Computed values

Task: estimate the HSE03 result for ordered Sc₀.₅Al₀.₅N (space group P4̄m2).
Answer: calculated direct band gap 3.999 eV

Q: What does r²SCANh give for ordered Sc₀.₇₅Al₀.₂₅N (space group P6̄m2)?
A: The calculated direct band gap is 2.832 eV.

Q: What does PBE give for Pb3STe2 (space group P-3m1)?
A: The calculated direct band gap is 0.713 eV.

Q: What does LAK give for NaNCO (space group R3m)?
A: The calculated direct band gap is 4.950 eV.

Task: estimate the HSE06+D3(BJ) result for SrMg2N2 (space group P-3m1) (+0.8% biaxial strain in the (0001) plane).
Answer: calculated direct band gap 2.897 eV

When Cu2O (Pn-3m) is measured, the band gap is 2.2 eV (direct).
Q: What does PBEsol give for cuprite (Cu₂O)?
A: The calculated direct band gap is 0.551 eV.

Task: estimate the r2SCAN result for ordered Si₀.₅Sn₀.₅ (space group P6̄m2) (biaxially strained by +1.5% in the (0001) plane).
Answer: calculated direct band gap 0.193 eV

Q: What does PBEsol give for HfSiC2 (space group R3m)?
A: The calculated direct band gap is 1.208 eV.

Experimentally, InP (F-43m) has a band gap of 1.35 eV (cubic (-43m)).
Task: estimate the HSE06 result for zinc-blende InP.
Answer: calculated direct band gap 1.333 eV

Task: estimate the PBE+D3(BJ) result for ordered Mg₀.₅Hg₀.₅S (space group P4̄m2) (-3% axial strain along [001] at fixed cross-section).
Answer: calculated direct band gap 1.173 eV

In the lab, PtS (P42/mmc) shows an optical gap of 0.8 eV (tetragonal, B17, polycrystal).
Task: estimate the LDA (VWN) result for cooperite (PtS).
Answer: calculated direct band gap 0.381 eV

Task: estimate the GW (G₀W₀@PBE) result for brucite (MgH₂O₂) (under 6 GPa pressure).
Answer: calculated direct band gap 8.109 eV